Computed values

Formula	Space group	Method	Result
rhombohedral TaGaBa2O6	R-3m	r²SCAN shifted to the HSE06 gap	photon energy hν at the 1 per micron onset of direct absorption 5.66 eV; calculated absorption onset relative to the band gap 0.33 eV; photon energy hν at the 10 per micron onset of direct absorption 6.03 eV; coefficient of direct absorption for 589 nm light 0.00 per μm; photovoltaic efficiency limit of a 0.5 μm film from direct optical transitions 0.0 %
monoclinic SnNbP2O8	C2/m	r2SCAN	Néel point 15 K; MFA critical temperature Tc 43 K; paramagnetic Curie–Weiss temperature -43 K; energy span of the magnon dispersion 23 meV; maximum magnon velocity v_max 16 km s⁻¹
orthorhombic CoTa4C2	Cmcm	r2SCAN	elastic tensor component C44 116 GPa; elastic tensor component C55 159 GPa; elastic tensor component C66 183 GPa
tetragonal Zn4RhY5	P4/mmm	r2SCAN	Re εr at 633 nm wavelength -0.73; Im(ε) at 633 nm 14
Hf3C2S	P63/mmc	r2SCAN	Hf 5d orbital occupancy per atom 2.9; C 2p orbital occupancy per atom 3.4; occupied C 2p band center relative to the Fermi level -3.95 eV; S 3p orbital occupancy per atom 4.6; occupied S 3p band center relative to the Fermi level -5.70 eV
SrPd3AuIn	P-6m2	r2SCAN	calculated density 9.74 g/cc
orthorhombic ordered Zr1.5Ti0.5In	Cmmm	r2SCAN	ratio of absorption cross-section to particle volume for a small sphere suspended in water at wavelengths of 400 to 700 nm 15 μm²/μm³; ratio of absorption cross-section to particle volume for a small sphere suspended in water at wavelengths of 700 to 1350 nm 4.3 μm²/μm³
Ca3Pd2Ag7	R-3m	r2SCAN	shortest Ag–Ag distance 2.76 Å; nearest-neighbour bond length d(Pd–Ag) 2.77 Å; nearest-neighbour bond length d(Ca–Ag) 3.21 Å; nearest-neighbour bond length d(Ca–Pd) 3.21 Å